compound & system & theory & remark & vacuum work function [eV] \\
\hline
TiSSe & free-standing 2D crystal & BLYP & doubtful & 5.12 \\
VS$_2$ & free-standing 2D crystal & revPBE & - & 5.47 \\
HfNbSe2Te2 & sheet & GGA-PBEsol & doubtful & 4.85 \\
MoTe$_2$ & free-standing 2D crystal & LDA & - & 4.69 \\
SnZrSe$_4$ & free-standing 2D crystal, uniaxial strain of +0.5% in the sheet plane, transverse to the shortest primitive vector & r²SCAN & - & 6.06 \\
ZrSeTe & sheet, +2% uniaxial strain in its plane, at right angles to a shortest lattice vector & r²SCAN & - & 4.94 \\
HfSTe & free-standing 2D crystal & WC & doubtful & 5.25 \\
SnNbS$_4$ & free-standing 2D crystal & LDA & - & 6.04 \\
SnHfS$_2$Se$_2$ & free-standing 2D crystal, in-plane uniaxial ε = +3%, ⊥ shortest lattice translation, other dimensions kept constant & r²SCAN & doubtful & 6.14 \\
ordered W$_{0.5}$Mo$_{0.5}$Te$_2$ & free-standing 2D crystal & GGA-PBEsol & - & 4.47 \\
HfVSe4 & sheet, +2% biaxial strain in its plane & GGA-PBEsol & - & 5.47 \\
Ga$_3$Au$_3$S$_2$Se$_4$ & free-standing 2D crystal & GGA-PBE & doubtful & 4.76 \\
PbGeS$_2$Se$_2$ & free-standing 2D crystal, +0.8% equibiaxial in-plane strain & GGA-PBE & - & 5.94 \\
WZrSe4 & sheet & HSE03 & doubtful: this k-mesh is coarse for a metal & 5.82 \\
SnCuO$_2$ & free-standing 2D crystal & RPBE & doubtful & 4.85 \\
SbAlSe2Te & sheet, on the lattice of SbGaSe2Te & GGA-PBE & - & 5.33 \\